1. ordered Sr0.75Ca0.25Al2 (space group P3m1, trigonal), sodium replacing strontium (next to 12 Al and 4 Sr), 1/9 substitution: mBEEF (remark: doubtful: the cell isn't fully relaxed) substitution energy 0.73 eV
2. ordered In1.5Al0.5Se3 (space group Cm, monoclinic), mercury replacing indium (4-fold site), 1/12 substitution: PBEsol+D3(BJ) (remark: doubtful: it includes the strain energy of another functional's geometry) substitution energy 1.66 eV
3. MgV4O10 (space group Amm2, orthorhombic), titanium replacing vanadium (9-fold site), 1/12 substitution: DFT-r2SCAN substitution energy -1.74 eV
4. MoPt2Si3 (space group Pmc21, orthorhombic), iridium replacing platinum (10-fold site), 1/8 substitution: optB88-vdW (remark: doubtful: it includes the strain energy of another functional's geometry) substitution energy -0.03 eV
5. HgTl4S2 (space group P-1, triclinic), iodine replacing sulfur, 1/10 substitution: DFT-HSE06 (remark: doubtful) substitution energy 0.34 eV
6. Ti3Ni4 (space group R-3, rhombohedral), yttrium replacing titanium, 1/12 substitution: DFT-HSE06 substitution energy 0.56 eV
7. Pt2Ge (space group P31m, trigonal), cadmium replacing platinum (10-fold site), 1/18 substitution: DFT-r2SCAN substitution energy 1.09 eV
8. Ni2Ag2Cu2Al9 (space group P3m1, trigonal), iron replacing copper (site 2 of 2), 1/6 substitution: r²SCAN+rVV10 substitution energy -0.27 eV
9. NaBiHf2O6 (space group C2/m, monoclinic), niobium replacing hafnium, 1/6 substitution: DFT-PBEsol substitution energy 2.72 eV
10. yavapaiite-type BaHfP2O8, arsenic replacing phosphorus, 1/6 substitution: DFT-PBEsol substitution energy 4.00 eV
11. Ti4Ga5Sn (space group P4/m, tetragonal), germanium replacing gallium (next to 5 Ga, 1 Sn and 6 Ti), 1/15 substitution: DFT-PBEsol substitution energy 0.03 eV
12. SrMg6Ag2 (space group P4/mmm), K substituting for Sr, 1 in 4: LAK (remark: doubtful: it includes the strain energy of another functional's geometry) substitution energy 1.10 eV
13. Ti2GaN MAX phase, tin replacing gallium, 1/8 substitution: DFT-PBEsol substitution energy 0.28 eV
14. Zr3AlC2 MAX phase (space group P63/mmc, hexagonal), silicon replacing carbon, 1/16 substitution: rev-vdW-DF2 (remark: doubtful: it includes the strain energy of another functional's geometry) substitution energy 2.68 eV
15. Li2NiCuO4 (space group P2/m), Pt substituting for Ni, 1 in 4: DFT-PBEsol substitution energy 0.75 eV
16. ZrIrNiAl (space group F-43m), Zn substituting for Al, 1 in 8: PET-OMat-S (machine-learned potential) substitution energy 0.80 eV